[r²SCAN+SOC] Sr₃GaN₃ (space group #176) (remark: The undoped crystal's own electrons and holes change the coefficient by 10 μV/K or more up to 10¹⁹ per cm³ at 900 K, and the second set's often at heavier doping and lower temperature too. Those values, of which some even have their sign reversed, hang on the gap, and on giving electrons and holes the same relaxation time. r2SCAN usually makes a gap too narrow. HSE06 gives these bands a gap of 1.43 eV): undoped Seebeck coefficient (600 K) = -571 μV/K, undoped Seebeck coefficient (900 K) = -392 μV/K